When trigonal ZrNiPdAl [No. 164] is calculated with r²SCAN, the 400–700 nm absorption cross section per volume of a sphere in water in the small-particle limit is 13 μm²/μm³ and the 700–1350 nm absorption cross section per volume of a sphere in water in the small-particle limit is 7.5 μm²/μm³.
When cubic Fe2AlGe [No. 221] is calculated with r²SCAN, the 400–700 nm absorption cross section per volume of a sphere in water in the small-particle limit is 17 μm²/μm³ and the 700–1350 nm absorption cross section per volume of a sphere in water in the small-particle limit is 5.3 μm²/μm³.
We ran r²SCAN on LaIrAl5 [P4/mmm] and found that its 400–700 nm absorption cross section per volume of a sphere in water in the small-particle limit is 16 μm²/μm³ and its 700–1350 nm absorption cross section per volume of a sphere in water in the small-particle limit is 5.8 μm²/μm³.
When Ca2Au6In [P-3m1] is calculated with r²SCAN, the 400–700 nm absorption cross section per volume of a sphere in water in the small-particle limit is 26 μm²/μm³ and the 700–1350 nm absorption cross section per volume of a sphere in water in the small-particle limit is 3.3 μm²/μm³.
When Rh2InAl [P4/mmm] is calculated with r²SCAN, the 400–700 nm absorption cross section per volume of a sphere in water in the small-particle limit is 18 μm²/μm³ and the 700–1350 nm absorption cross section per volume of a sphere in water in the small-particle limit is 6.5 μm²/μm³.
When hexagonal Ti4GeC3 [No. 194] is calculated with r²SCAN, the 400–700 nm absorption cross section per volume of a sphere in water in the small-particle limit is 13 μm²/μm³ and the 700–1350 nm absorption cross section per volume of a sphere in water in the small-particle limit is 4.7 μm²/μm³.
When orthorhombic MnFeAl2 [No. 65] is calculated with r²SCAN, the 400–700 nm absorption cross section per volume of a sphere in water in the small-particle limit is 13 μm²/μm³ and the 700–1350 nm absorption cross section per volume of a sphere in water in the small-particle limit is 4.8 μm²/μm³.
When tetragonal Sr2AgAu3As4 [No. 115] is calculated with r²SCAN, the 400–700 nm absorption cross section per volume of a sphere in water in the small-particle limit is 17 μm²/μm³ and the 700–1350 nm absorption cross section per volume of a sphere in water in the small-particle limit is 8.3 μm²/μm³.
We ran r²SCAN on Li9Al4 [C2/m] and found that its 400–700 nm absorption cross section per volume of a sphere in water in the small-particle limit is 14 μm²/μm³ and its 700–1350 nm absorption cross section per volume of a sphere in water in the small-particle limit is 9.7 μm²/μm³.
When SrPdAuZn [R3m] is calculated with r²SCAN, the 400–700 nm absorption cross section per volume of a sphere in water in the small-particle limit is 29 μm²/μm³ and the 700–1350 nm absorption cross section per volume of a sphere in water in the small-particle limit is 4.9 μm²/μm³.
When monoclinic LaY5P6 [No. 12] is calculated with r²SCAN, the 400–700 nm absorption cross section per volume of a sphere in water in the small-particle limit is 12 μm²/μm³ and the 700–1350 nm absorption cross section per volume of a sphere in water in the small-particle limit is 4.2 μm²/μm³.
When monoclinic LaNi3AuGa [No. 10] is calculated with r²SCAN, the 400–700 nm absorption cross section per volume of a sphere in water in the small-particle limit is 20 μm²/μm³ and the 700–1350 nm absorption cross section per volume of a sphere in water in the small-particle limit is 4.9 μm²/μm³.
We ran r²SCAN on Y2Ni3IrGa4 [P-4m2] and found that its 400–700 nm absorption cross section per volume of a sphere in water in the small-particle limit is 21 μm²/μm³ and its 700–1350 nm absorption cross section per volume of a sphere in water in the small-particle limit is 5.7 μm²/μm³.
We ran r²SCAN on hexagonal BaAg4Al6 [No. 187] and found that its 400–700 nm absorption cross section per volume of a sphere in water in the small-particle limit is 13 μm²/μm³ and its 700–1350 nm absorption cross section per volume of a sphere in water in the small-particle limit is 3.6 μm²/μm³.
We ran r²SCAN on orthorhombic Na4P3 [No. 63] and found that its 400–700 nm absorption cross section per volume of a sphere in water in the small-particle limit is 5.2 μm²/μm³ and its 700–1350 nm absorption cross section per volume of a sphere in water in the small-particle limit is 11 μm²/μm³.
We ran r²SCAN on Hf2PtAs [P21/m] and found that its 400–700 nm absorption cross section per volume of a sphere in water in the small-particle limit is 12 μm²/μm³ and its 700–1350 nm absorption cross section per volume of a sphere in water in the small-particle limit is 6.5 μm²/μm³.
When tetragonal La2Pd3AuGa4 [No. 115] is calculated with r²SCAN, the 400–700 nm absorption cross section per volume of a sphere in water in the small-particle limit is 29 μm²/μm³ and the 700–1350 nm absorption cross section per volume of a sphere in water in the small-particle limit is 4.9 μm²/μm³.
When CaSn5 [P6/mmm] is calculated with r²SCAN, the 400–700 nm absorption cross section per volume of a sphere in water in the small-particle limit is 8.0 μm²/μm³ and the 700–1350 nm absorption cross section per volume of a sphere in water in the small-particle limit is 1.9 μm²/μm³.
We ran r²SCAN on orthorhombic HfZrNi [No. 69] and found that its 400–700 nm absorption cross section per volume of a sphere in water in the small-particle limit is 16 μm²/μm³ and its 700–1350 nm absorption cross section per volume of a sphere in water in the small-particle limit is 3.6 μm²/μm³.
When tetragonal Sc4Co [No. 141] is calculated with r²SCAN, the 400–700 nm absorption cross section per volume of a sphere in water in the small-particle limit is 16 μm²/μm³ and the 700–1350 nm absorption cross section per volume of a sphere in water in the small-particle limit is 5.9 μm²/μm³.
We ran r²SCAN+rVV10 on monoclinic La6Sb3P2Te [No. 12] and found that its 400–700 nm absorption cross section per volume of a sphere in water in the small-particle limit is 11 μm²/μm³ and its 700–1350 nm absorption cross section per volume of a sphere in water in the small-particle limit is 3.4 μm²/μm³.
We ran r²SCAN on rhombohedral YPt4GaAl2 [No. 166] and found that its 400–700 nm absorption cross section per volume of a sphere in water in the small-particle limit is 22 μm²/μm³ and its 700–1350 nm absorption cross section per volume of a sphere in water in the small-particle limit is 3.9 μm²/μm³.
When monoclinic Ag3Ga3Al2 [No. 12] is calculated with r²SCAN, the 400–700 nm absorption cross section per volume of a sphere in water in the small-particle limit is 9.1 μm²/μm³ and the 700–1350 nm absorption cross section per volume of a sphere in water in the small-particle limit is 3.1 μm²/μm³.
When tetragonal Y2Ir4CuSi3 [No. 115] is calculated with r²SCAN, the 400–700 nm absorption cross section per volume of a sphere in water in the small-particle limit is 15 μm²/μm³ and the 700–1350 nm absorption cross section per volume of a sphere in water in the small-particle limit is 5.2 μm²/μm³.